* Ir$_{8}$Cr (space group I4/mmm), Au incorporated on the Ir sublattice (next to 1 Cr and 11 Ir), 1 out of 24: r2SCAN energy of substitution 1.20 eV